Calculated properties

[r²SCAN] O vacancy close to the o-Hf0.5Zr0.5O2(100)/a-SiO2 heterointerface, 1.8 Å into the orthorhombic Hf0.5Zr0.5O2 from interface 1 (remark: one site in one model; the same calculation in HSE06 missed its lab check): Et − EV (0/-2, o-Hf0.5Zr0.5O2) = 4.33 eV